Simulation summary

We ran GGA-PBEsol on sulvanite Cu3NbS4 in P-43m and found that its lowest optical-branch frequency at the BZ center (negative for an imaginary mode) is 91.88 cm^-1, its mean electronic dielectric constant ε_∞ is 6.708, its orientationally averaged refractive index in the long-wavelength limit is 2.590 and its birefringence Δn (n_e − n_o) is 0.000.
We ran GGA-PBE on hexagonal-diamond Ge (under biaxial strain of -0.75% in the (0001) plane) and found that its lowest optical-branch frequency at the BZ center (negative for an imaginary mode) is 50.22 cm^-1.
When tetragonal In1 Li1 O1 in P4/mmm (under biaxial strain of +0.5% in the (001) plane) is calculated with GGA-PBE, the lowest optical-branch frequency at the BZ center (negative for an imaginary mode) is 73.01 cm^-1.
We ran DFT-LDA on wurtzite CdS (remark: doubtful: the cell may not be fully relaxed) and found that its lowest optical-branch frequency at the BZ center (negative for an imaginary mode) is 41.94 cm^-1.
Experiment gives unstrained AgI (sphalerite, F-43m) a refractive index of 2.22 (at 589 nm). Experiment gives unstrained AgI (zincblende, F-43m) an electronic permittivity of 4.9. When gamma-AgI (under biaxial strain of +3% in the (001) plane) is calculated with r²SCAN, the lowest optical-branch frequency at the BZ center (negative for an imaginary mode) is 87.16 cm^-1, the mean electronic dielectric constant ε_∞ is 4.628 and the orientationally averaged refractive index in the long-wavelength limit is 2.151.
We ran GGA-PBE on CdHgSe2 in P-4m2 (-4.5% biaxial strain in the (001) plane) and found that its lowest optical-branch frequency at the BZ center (negative for an imaginary mode) is 21.80 cm^-1.
When orthorhombic B8 Os1 Ru3 in Amm2 is calculated with SevenNet-l3i5 (machine-learned potential), the lowest optical-branch frequency at the BZ center (negative for an imaginary mode) is 113.7 cm^-1.
When cubic C1 Rh3 Y1 in Pm-3m is calculated with DFT-LDA, the lowest optical-branch frequency at the BZ center (negative for an imaginary mode) is 108.7 cm^-1.
We ran SevenNet-l3i5 (machine-learned potential) on orthorhombic Au2 P1 Pb1 Sb1 in Amm2 and found that its lowest optical-branch frequency at the BZ center (negative for an imaginary mode) is -44.49 cm^-1.
When a nanosheet of Mo1 Se4 W1 (uniaxially strained by +2.4% along a shortest lattice vector, transverse dimensions unchanged) is calculated with PET-OMat-S (machine-learned potential), the lowest optical-branch frequency at the BZ center (negative for an imaginary mode) is 98.45 cm^-1.
When a nanosheet of Bi1 Sb1 Se2 Te1 (+1% in-plane biaxial strain) is calculated with r²SCAN, the lowest optical-branch frequency at the BZ center (negative for an imaginary mode) is 43.10 cm^-1.
When Pb2HfTiO6 in P4mm is calculated with SevenNet-0 (machine-learned potential), the lowest optical-branch frequency at the BZ center (negative for an imaginary mode) is 35.83 cm^-1.